Simulation summary

Compound & Symmetry & Case & Functional & Remark & Result \\
\hline
InGaPSb & Pm & - & PBEsol & - & mean nearest-neighbour (NN) distance of indium for a coordination number of 4 2.668 angstrom; mean nearest-neighbour (NN) distance of gallium for a coordination number of 4 2.535 angstrom \\
GePbCSn(11$\bar{2}$0) surface & R3m, no. 160 & 4.1 Å thick & PW91+SOC & - & VBM depth below vacuum 4.53 eV \\
intermetallic Ni$_3$Ag & Pm$\bar{3}$m, no. 221 & - & rSCAN & doubtful: it includes the strain energy of another functional's geometry & ΔH$_{mix}$ from the Fm$\bar{3}$m end members Ni and Ag 257.2 meV/atom \\
ordered In$_{0.6}$Ga$_{0.4}$As(100) surface & Imm2, no. 44 & 6.3 Å thick & WC & - & VBM depth below vacuum 4.97 eV \\
Nb$_2$HfCN$_2$ & C2/m, no. 12 & - & PBEsol & - & volume 11.0 Å3/atom \\
ordered In$_{0.5}$Ga$_{0.5}$Se$_{0.5}$Te$_{0.5}$ & P1, no. 1 & - & PBE+D3(BJ) & - & a 4.038 angstrom; unit-cell edge length b 7.053 angstrom; cell parameter along the c axis 8.902 angstrom \\
nickel titanium oxide Ni$_2$TiO$_4$ & Fd$\bar{3}$m, no. 227 & - & mBJ & - & max. atomic spin moment m$_s$ 1.755 μB \\
hafnium zirconium nitride HfZr$_2$N$_3$ & P$\bar{3}$m1, no. 164 & (10$\bar{1}$0) slab, 11.1 Å thick & PBEsol & - & E$_{vac}$ − E$_F$ 3.84 eV \\
VTiNbTaSe$_8$ & P$\bar{1}$, no. 2 & - & PBEsol & - & density of states within about 0.4 eV of the Fermi energy 0.579 states/eV per atom; spin polarization around the Fermi energy 27.38 %; max. atomic spin moment m$_s$ 1.325 μB; mixing enthalpy with respect to C2/m Nb$_2$TiVSe$_8$ and C2/m Ta$_2$TiVSe$_8$ -0.085 meV/atom \\
AlGaB$_3$N$_5$ & R3m, no. 160 & - & PET-OMat-S (machine-learned potential) & - & ΔH$_f$ -0.78 eV/atom \\
GeBiSbTe₄ & R3m & freestanding sheet, number of layers: 2 & r2SCAN & doubtful & VBM depth below vacuum 4.12 eV \\
Cd$_3$Se$_2$Te(10$\bar{1}$0) surface & P6$_3$mc, no. 186 & 7.6 Å thick & r2SCAN & - & EA 4.12 eV \\
wurtzite BeSe(11$\bar{2}$0) surface & - & 11.0 Å thick & HSE03 & - & VBM depth below vacuum 6.52 eV \\
ordered In$_{0.5}$Al$_{0.5}$N(11$\bar{2}$0) surface & P3m1, no. 156 & 6.7 Å thick & revPBE+D3(BJ) & - & EA 4.17 eV \\
Ti3O2 & R-3c & - & PBE & doubtful: it includes the strain energy of another functional's geometry & ΔH$_f$ -2.06 eV/atom \\
ordered Sc$_{0.5}$Al$_{0.5}$N(11$\bar{2}$0) surface & P3m1, no. 156 & 10.0 Å thick & PBEsol & - & γ$_{surf}$ 1.52 J m⁻² \\